DFT results

| crystal | space group | system | method | remark | result | experimental value |
|---|---|---|---|---|---|---|
| Sb₂SeTe₂ | - | 2D slab, +1.2% biaxial strain in its plane | HSE06 hybrid DFT | - | calculated smallest direct gap 1.208 eV | - |
| ZrNb₅CN₅ | P4mm | -0.8% uniaxial strain along [001] | DFT (PBEsol) | - | lattice constant a 3.130 Å; lattice constant c 13.18 Å; density 8.203 g/cm³; mean distance to the nearest neighbour 2.162 Å; shortest distance from C to its first shell of neighbours 2.113 Å; longest distance from C to its first shell of neighbours 2.213 Å | - |
| Na₂BaMgP₂O₈ | P-3 | -0.75% biaxial strain in the (0001) plane | DFT (PBE) | without LO-TO splitting | highest zone-center phonon frequency 1072 cm-1 | - |
| PtSSe | - | sheet | DFT (PBE) | - | formation energy -0.4 eV/atom | - |
| zinc-blende GaN | - | +0.75% uniaxial strain along [001] | DFT-LDA | - | mean electronic relative permittivity 6.160; long-wavelength refractive index (mean over directions) 2.482 | unstrained GaN (zinc blende, F-43m): electronic permittivity 5.35 (single crystal, 300 K); unstrained GaN (zincblende, F-43m): refractive index 2.5 (at 413 nm) |
| InGa2Al2P5 | Imm2 | - | TPSS | - | calculated smallest direct gap 1.452 eV | - |
| Mg4GeSiO8 | P3m1 | - | DFT (PBEsol) | - | mean electron effective mass 0.41 m_e | - |
| TiTaVSi₆ | P2 | - | DFT-LDA | - | density of states within about 0.2 eV of the Fermi level 0.293 states/eV per atom | - |
| TaNbC | P3m1 | P3m1 order with 33% unlike pairs | DFT (PBE) | - | density of states within about 0.4 eV of the Fermi level 0.375 states/eV per atom | - |
| ordered MgS₀.₅Te₀.₅ | P3m1 | -1% biaxial strain in the (0001) plane | DFT (PBEsol) | - | static dielectric constant 8 | - |
| CuCdScO₃ | P3m1 | at 8 GPa | MACE-MPA-0 (machine-learned potential) | - | volume 12 Å³/atom | - |
| Ca₂FeTaO₆ | P4/mmm | - | DFT (PBE) | - | density 5.621 g/cm³; mean distance to the nearest neighbour 2.081 Å; lattice constant a 3.919 Å; lattice constant c 7.942 Å; mean distance from the Ca site to its 12 nearest neighbours 2.799 Å | - |
| ordered MgGe₀.₅Si₀.₅O₃ | R3 | - | HSE06@PBE | - | calculated band gap 6.2 eV | - |
| hexagonal La₂O₃ | - | +0.8% biaxial strain in the (0001) plane | DFT (PBEsol) | - | energy relative to the unstrained cell 1.379 meV/atom; mean in-plane stress, positive in tension 1.818 GPa | - |
| WRu3O8 | Pmmm | - | PET-MAD-S 1.6 (machine-learned potential) | - | shear modulus (Hill average) 94.73 GPa; Young's modulus (Hill average) 251.6 GPa; Poisson's ratio (Hill average) 0.328; longitudinal speed of sound in a polycrystal 6.812 km/s; transverse speed of sound in a polycrystal 3.446 km/s; elastic Debye temperature 522.4 K | - |
| TiSiC₂ | P3m1 | - | DFT (PBE) | - | density 3.514 g/cm³; mean distance to the nearest neighbour 1.949 Å; lattice constant a 3.197 Å; lattice constant c 16.01 Å; mean distance from the Ti site to its 4 nearest neighbours 2.015 Å | - |